At the DFT (r2SCAN) level, the (0 0 1) surface plane of CoSb2-type iridium pernitride shows a surface energy γ of 1.78 J m-2.
According to DFT (r2SCAN), the (1 0 -1) surface plane of KNd(CO$_3$)$_2$ (Pmn2$_1$) has a surface energy γ of 0.48 J m-2.
According to r2SCAN+rVV10, the (1 3 1) surface plane of Y$_3$InSe$_6$ (Cmc2$_1$) has a surface energy γ of 0.69 J m-2.
According to DFT (r2SCAN), the (3 1 0) surface plane of Nb$_3$Rh$_7$ (C2/m) has a surface energy γ of 2.59 J m-2.
At the DFT (r2SCAN) level, the (2 1 1) surface plane of TiGe$_2$O$_6$ (P4$_2$/mnm) shows a surface energy γ of 1.03 J m-2.
At the DFT (r2SCAN) level, the (2 1 0) surface plane of antiperovskite Ca$_3$BiN (Pm-3m) shows a surface energy γ of 1.05 J m-2.
According to DFT (r2SCAN), the (01-12) surface of Na2Sb4O11 (R-3c) has a surface energy γ of 1.13 J m-2.
At the r2SCAN+rVV10 level, the (1 0 -2) surface plane of CsAs$_2$Te$_4$ (P1) (remark: perhaps lowered by a distortion) shows a surface energy γ of 0.25 J m-2.
According to DFT (r2SCAN), the (1 0 3) surface plane of YAgSb$_2$ (P4/nmm) has a surface energy γ of 0.73 J m-2.
At the DFT (r2SCAN) level, the (02-21) surface plane of Tb$_2$RhAl$_3$ (R-3m) shows a surface energy γ of 1.40 J m-2.
At the r2SCAN+rVV10 level, the (2 1 0) surface plane of Ca$_3$PbSe$_4$ (Pm-3m) shows a surface energy γ of 0.69 J m-2.
At the DFT (r2SCAN) level, the (2 0 1) surface plane of SmPdGe (Pnma) shows a surface energy γ of 1.25 J m-2.
According to r2SCAN+rVV10, the (10-10) surface of C36 MgNi2 (P63/mmc) has a surface energy γ of 2.05 J m-2.
At the DFT (r2SCAN) level, the (1 0 0) surface plane of Sc$_3$TaRu$_4$ (I4/mmm) shows a surface energy γ of 2.36 J m-2.
At the r2SCAN+rVV10 level, the (1 0 2) surface plane of tetraarsenic tetrasulfide (As$_4$S$_4$) (C2/c) shows a surface energy γ of 0.19 J m-2.
At the r2SCAN+rVV10 level, the (1 2 0) surface plane of Te$_2$SO$_7$ (Pmn2$_1$) shows a surface energy γ of 0.47 J m-2.